- wurtzite gallium nitride (P63mc), nearest-neighbor Mn_Ga–P_N pair, charge +1, spin 3/2, about Cs symmetry, nucleus: Mn with 3 N at 1.88 to 1.89 Å and 1 P at 2.21 Å, part of the defect and with the most spin: HSE06 (remark: not checked against measurements) CQ(⁵⁵Mn) -76.3 MHz, EFG asymmetry parameter η 0.69
- tetragonal strontium titanate, Mn_Ti center, charge 0, spin 3/2, about C1 symmetry, nucleus: Mn with 6 O at 1.86 to 1.96 Å, part of the defect and with the most spin: DD-PBE0 on HSE06 geometries (remark: not checked against measurements; some of the distortion may be the host's own; its structure isn't quite that of the measured centre) CQ(⁵⁵Mn) 1.01 MHz